Computed values

| Crystal | Symmetry | Case | Method | Remark | Result | observed |
|---|---|---|---|---|---|---|
| NaCuSe | P63/mmc | - | r²SCAN | - | ion-clamped dielectric constant (r²SCAN) 7.80 | - |
| CoBaSiO4 | Cc, #9 | element: O | r2SCAN+U | - | average O binding energy at interstitial sites -0.73 eV/atom; volumetric swelling on oxygen uptake -3.2 %; moles of O atoms taken up per mole of host formula units 1 | - |
| Ni3Bi2S2 | Imma | no spin | r²SCAN | - | mass per unit volume 8.63 g/cm^3; E_coh 3.74 eV/atom; DOS at the Fermi level 0.42 per eV per atom | Ni3Bi2S2 (parkerite, Pmc21): density = 8.4 g/cm³ |
| NiBO3 | R-3c | - | r2SCAN+rVV10 | - | atomic volume 8.2 Å³ per atom | - |
| Cr3NiLiS6 | R3, #146 | - | r²SCAN | - | mass per unit volume 3.88 g/cm^3; E_coh 4.15 eV/atom | - |
| La4O4S3 | Amm2, #38 | - | HSE06 | - | magnetization M 0.00 μ_B/atom | - |
| Ta2CaS4 | Pnnm, #58 | - | r²SCAN | - | theoretical band-gap energy 0.50 eV | - |
| Cu3Tl4K2Cl10 | Pmm2, #25 | - | r²SCAN | the magnetic order is undecided | highest magnetic moment on any atom 0.26 Bohr magnetons; saturation magnetisation μ_0M_s 0.02 T; absolute spin polarisation at the Fermi level 99 %; energy gain of the FM state over the most stable alternative spin configuration 0.0 meV per magnetic atom | - |
| RbCaH3 | Pm-3m | - | r2SCAN+rVV10 | - | magnetization M 0.00 μ_B/atom | - |
| AlScSi | I4/mmm, #139 | - | r²SCAN | - | theoretical band-gap energy 0.00 eV | - |
| Eu2Cu2SiAs | Pc | - | r²SCAN | - | magnetization M 2.27 μ_B/atom | - |
| Ni3Li2Si | P63/mmc, #194 | - | r²SCAN | - | heat of formation -0.27 eV/atom | - |
| Pt5Cs10C18Cl30 | P-3m1, #164 | non-spin-polarized | r2SCAN+rVV10 | - | atomic volume 24.0 Å³ per atom | - |
| SnPtPrLi | F-43m, #216 | - | PBE | 4f moments left out | magnetization M 0.00 μ_B/atom | - |
| V4LiO4F | P21/m, #11 | - | r2SCAN+rVV10 | - | mass per unit volume 5.16 g/cm^3; E_coh 5.79 eV/atom | - |
| NiK3SiO5 | Pc, #7 | - | r²SCAN | the magnetic order is undecided | magnetization M 0.10 μ_B/atom | - |
| CaPb4Se5 | I4/m | - | r2SCAN+rVV10 | - | atomic volume 28.5 Å³ per atom | - |
| RbCoC2N2 | Amm2, #38 | - | r²SCAN | - | heat of formation -0.17 eV/atom | - |
| RuTa2 | P42/mnm, #136 | - | PBEsol | - | mass per unit volume 15.78 g/cm^3; DOS at the Fermi level 0.70 per eV per atom | - |
| AlPt2La | P63/mmc, #194 | - | r²SCAN | - | atomic volume 20.9 Å³ per atom | - |
| V2KOF5 | Imma, #74 | - | r2SCAN+rVV10 | - | heat of formation -3.13 eV/atom | - |
| SnIF | Pnma, #62 | - | HSE06 | - | theoretical band-gap energy 2.49 eV | - |
| KF | F-43m, #216 | - | r2SCANh | - | heat of formation -2.81 eV/atom | KF (rock-salt, Fm-3m): formation enthalpy = -134.46 kcal/mol |
| Mn3Li2O4 | R-3m, #166 | - | r²SCAN | - | mass per unit volume 4.56 g/cm^3; E_coh 4.59 eV/atom | - |